Simulation summary

C18H4Cl4N4S4 (P-1) was studied in r2SCAN+D3(BJ), where its calculated E$_g$^dir equals 1.419 eV.

Within SevenNet-0 (machine-learned potential), O$_4$UY (I4$_1$/amd) is found to have a cell volume per atom of 12.8 Å³/atom.